Computed values

[PET-MAD-S 1.6 (machine-learned potential)] Mg₂Cd₂HgTe₅ in R3m, No. 160, at 1.5 GPa (remark: without LO-TO splitting): ω_max(Γ) = 293 1/cm